DFT results

RPBE on rescaled r²SCAN geometries predicts that an added fluorine atom in amorphous Ta50N32O18 (averaged over cells, 50% occupancy of the most stable site in equilibrium with ideal F2 gas) (remark: not checked against measurements; a site's energy may be too low, if the glass itself settled; a cell of the glass isn't fully settled; a most stable site has a host atom moved to another place, and a lower one may have been missed; a learned potential made the glass) has a log10 of the gas pressure in bar at 25 °C of -115.6, a log10 of the gas pressure in bar at 100 °C of -90.6 and a log10 of the gas pressure in bar at 400 °C of -46.5.
r2SCAN meta-GGA predicts that an added fluorine atom in amorphous Al60Ti40 (averaged over cells, 50% occupancy of the most stable site in equilibrium with ideal F2 gas) (remark: not checked against measurements; a learned potential made the glass) has a log10 of the gas pressure in bar at 25 °C of -117.5, a log10 of the gas pressure in bar at 100 °C of -92.1 and a log10 of the gas pressure in bar at 400 °C of -47.2.